Q: What does LAK on r2SCAN geometries give for an O atom (bonded to 1 In, 1 Ga and 1 Zn at 1.85 to 2.09 Å) in amorphous InGaZnO4 (cooled at 3 K/ps) (defect-free, quenched sample 1) (remark: such values missed their lab check; a learned potential made the glass)?
A: The ¹⁷O quadrupole coupling C_Q (eQV_zz/h) is 5.04 MHz.